polar orthorhombic (Pca21) Hf0.5Zr0.5O2, (011) film at -3% biaxial strain, one quasi-random Hf16Zr16O64 cell, single domain, axis 1 the long one and 3 along the polarization as counted from fluorite
functional: r²SCAN+rVV10
remark: not checked against measurements
elastic constant C44: 88 GPa
elastic constant C55: 105 GPa
elastic constant C66: 150 GPa

amorphous Si3N4 with 4.3 NH2 and 4.3 NH per nm², reaction [C2F3O2]* + HfCp(NMe2)3 → NMe2* + [C2F3O2]Hf(C5H5)(NMe2)2 (HfCp(NMe2)3 = (cyclopentadienyl)tris(dimethylamido)hafnium) at a full inhibitor layer of CF3COOH (bound by CF3COOH + NH2* → C2O2F3* + NH3; 3.4 per nm²), 1.16 nm² cell, gas at 10 Pa
functional: transition-state theory on HSE06-D3(BJ)//r²SCAN+rVV10
remark: not checked against measurements; a higher saddle may lie on the way; its edge-sharing tetrahedra may be unusually reactive; one patch of a glass that a learned potential made; the slab has a lower form; with estimated vibrations
log10 of the rate constant of the reaction from the adsorbed state in s⁻¹ (250 °C): -19.5

C6H8NO6⁻(aq), singlet, protonated at amine N and carboxyl O; ligand, in any protonation state: nitrilotriacetate
functional: ωB97M-V/SMD//B3LYP-D4 with no outer waters
HOMO energy: -9.906 eV
LUMO energy (may be a diffuse state): 0.890 eV
continuum solvation energy: -372.6 kJ/mol
dipole moment (about the center of mass): 18.76 D

Cu substituting for Co at the Σ5 (310)[001] symmetric tilt grain boundary in fluorite CoSi2, solute concentration at the boundary of 1 atom/0.89 nm²
functional: DFT-PBEsol
remark: not checked against measurements; the fracture surfaces are metastable
Rice-Wang change in the work of separation per solute atom (negative if embrittling) (solute left where the cleavage finds it): -0.51 eV

organosilicate glass (SiCOH) with one methyl group to three Si (modelled as Si30C10O55H30), one Cl2 molecule, at one cell's bottleneck, in a ring of 13 Si and 13 O atoms, centred 1.66 Å from the nearest atom of the undisturbed glass, closest contact Cl to H 2.61 Å
functional: r²SCAN on r²SCAN+rVV10 geometries
remark: not checked against measurements; the glass is a bond-switching model; a lower path may be missing
barrier to permeation (highest point of the easiest path through the glass, relative to the free gas): 1.05 eV
barrier to diffusion (highest point of the easiest path through the glass, relative to the lowest site): 1.22 eV

H-terminated Si(100)-(2×1) with one H per dimer atom, reaction Si-H* + SiMe3(OMe) → Si-SiMe3* + MeOH (ligand exchange on a hydrogen-ended surface), periodic surface cell, 1.18 nm²
functional: r²SCAN+rVV10
remark: not checked against measurements
adsorption energy before reaction (negative if bound): -0.34 eV
reaction energy (from the separated reactants to the separated products): 0.67 eV
reaction energy (from the separated reactants to the adsorbed products, before desorption): 0.39 eV
desorption energy of the gaseous product: 0.28 eV

HfO2 in the tetragonal P42/nmc structure with Ni replacing 6.25% of the cations, charge-balanced by vacancies on 3.12% of the O sites, zero stress, one Hf30Ni2O62 special quasirandom structure (SQS)
functional: HSE06 on r²SCAN+rVV10 geometries
remark: not checked against measurements; the tetragonal cell is distorted, and is tetragonal only on average
highest filled level relative to the polar Pca21 phase's (aligned at the anions): 0.09 eV
lowest empty level relative to the polar Pca21 phase's (aligned at the anions): 0.57 eV

aqueous cleavage of the Si-O bond of Si-OH at a corner of the cube Si8O12, whose other corners bear H (a cluster model of SiO2) by HF, microsolvated by 3 extra waters, 1 mol/L etchant, associative route
functional: PBE0-D3(BJ)/SMD//B3LYP-D4
remark: this method missed its lab check; the change with temperature is unreliable
log10 of the Eyring rate per bond in s⁻¹ (80 °C, 1 mol/L of etchant): 3.6

aqueous conversion of [NbO2(OH)3]²⁻ (distorted trigonal bipyramidal, singlet) to [NbO3(OH)]²⁻ (tetrahedral, singlet), reaction balanced with liquid water
functional: LC-ωPBE-D3(BJ)/SMD//B3LYP-D4 with no outer waters
remark: not checked against measurements
standard Gibbs energy change at 25 °C: 14.2 kJ/mol

gaseous SiF(NMe2)2⁻, singlet, anion of: bis(dimethylamido)fluorosilicon
functional: ωB97X-D3(BJ)
zero-point energy: 4.524 eV

the reaction CH3C(CH)O* → CH3C(C)O* + H* on Mo(110)
functional: harmonic transition-state theory on rev-vdW-DF2
remark: this method missed its lab check on barriers
log10 of the forward rate constant in s⁻¹ (200 °C): 6.7
log10 of the forward rate constant in s⁻¹ (300 °C): 7.8
log10 of the forward rate constant in s⁻¹ (400 °C): 8.6
log10 of the backward rate constant in s⁻¹ (300 °C, per site at unit coverages): 4.3

monoclinic HfO2 (space group P21/c), Sc on Hf's site next to interstitial H, net spin 1 μB at charge -1 and 0 μB at charge -2
functional: HISS
remark: one charge is never the lowest (negative U); the pair isn't bound at some charges; one vibration describes it poorly; the carrier changes its orbital on the way; such barriers missed their lab check, and real ones can be far lower
Marcus capture barrier (electron capture at charge -1): 0.00 eV